Calculated properties

r2SCAN predicts that dissolved Sb in Ni2Al3 (P-3m1) (rich limits set by the pure elements or spontaneous vacancies, ignoring other compounds) (remark: this method missed its lab check; may not be converged with the cell's size; this route is in doubt) has a Q (V_Ni mechanism, equilibrium, Ni-rich, from the most stable site) of 7.15 eV and an equilibrium activation energy Q for diffusion via Ni vacancies in the Al-rich limit, measured from its lowest-energy site of 2.90 eV. RPBE on r2SCAN geometries predicts that dissolved Bi in Ni3Si (Pm-3m) (rich limits set by the pure elements or spontaneous vacancies, ignoring other compounds) (remark: the same calculation in r2SCAN missed its lab check; this route is in doubt) has a Q (V_Ni mechanism, equilibrium, Ni-rich, from the most stable site) of 4.36 eV and an equilibrium activation energy Q for diffusion via Ni vacancies in the Si-rich limit, measured from its lowest-energy site of 1.52 eV. PBEsol on r2SCAN geometries predicts that Y dissolved in Ni2Si (dinickel silicide) (Pnma) (element-rich limits at μi = μi(pure element) or where a vacancy formation energy reaches zero, other compounds neglected) (remark: the same calculation in r2SCAN missed its lab check; this route is in doubt) has a Q (V_Ni mechanism, equilibrium, Ni-rich, from the most stable site) of 4.10 eV and an equilibrium activation energy Q for diffusion via Ni vacancies in the Si-rich limit, measured from its lowest-energy site of 1.38 eV.